RhCl(CO)2* dissociation into RhCl(CO)* and CO* on Si-precovered Rh(111) (9.9 Si/nm²), lateral cell area: 1.01 nm²; rev-vdW-DF2; d(Rh–C) at the transition state for the bond being cleaved 2.85 Å; ν‡ (magnitude of the imaginary frequency, fixed slab) 44 cm⁻¹; transition-state net Bader charge of the adsorbate -1.81 e; zero-point energy contribution to the forward activation barrier -0.04 eV
the reaction Rh(cyclo[CCHCHCHCH])* → Rh* + cyclo[CCHCHCHCH]* on Al/Rh-terminated RhAl(110); rev-vdW-DF2 (remark: the saddle has no imaginary mode on a rigid slab); d(Rh–C) at the transition state for the bond being cleaved 2.71 Å; transition-state net Bader charge of the adsorbate -1.64 e; zero-point energy contribution to the forward activation barrier -0.04 eV
Rh(CH2CHCH2)(CH2CHCH)* → Rh(CH2CHCH2)* + CH2CHCH* reaction on silicon-terminated MnP-type RhSi(011) (axes b < a < c); rev-vdW-DF2 (remark: the saddle has no imaginary mode on a rigid slab; the barrier may be too low, as DFT didn't follow the whole path); d(Rh–C) at the transition state for the bond being cleaved 3.22 Å; transition-state net Bader charge of the adsorbate -2.12 e; zero-point energy contribution to the forward activation barrier -0.04 eV